First-principles data

[r2SCAN meta-GGA] Sr2YSbO6 [Fm-3m]: gap slope with pressure = 66.8 meV/GPa, calculated gap slope with log volume = -9.88 eV, calculated least direct gap slope with log volume = -9.88 eV, hydrostatic bulk modulus = 148 GPa
[r2SCAN shifted to the HSE06 gap] lithium beryllium chloride (Li4BeCl6) [Cc]: onset of direct absorption at 1 per μm = 7.43 eV, calculated onset above band gap = 0.13 eV, onset of direct absorption at 10 per μm = 8.26 eV, direct absorption at 589 nm = 0.00 per μm, efficiency of an ideal solar cell 0.5 μm thick by direct absorption = 0.0 %
[r2SCAN meta-GGA] La2Ir3CuSb4 [P-4m2]: reflectance (450 nm) = 42 %, reflectance (550 nm) = 39 %, reflectance (633 nm) = 40 %, reflectance (650 nm) = 41 %
[r2SCAN+rVV10] ReH7C2O5 [P-1]: electron density of states mass = 7.9 m_e, effective density of conduction states at 300 K = 5.6e+20 per cm³, distance to the next conduction band = 0.22 eV, hole mass = 24 m_e, hole density of states mass = 19 m_e, effective density of valence states at 300 K = 2.1e+21 per cm³